First-principles data

r2SCAN meta-GGA gives Ga on the Al site (Ga_Al) (13-fold site) in beta-Mn3Al9Si (1 in 18) a substitutional energy of 0.3 eV.